Computed values

LaNdRh$_4$Pt$_6$ (space group No. 71) by r²SCAN (remark: doubtful) => alloy formation enthalpy from the Cmmm parent compounds LaRh$_2$Pt$_3$ and NdRh$_2$Pt$_3$ 0.859 meV/atom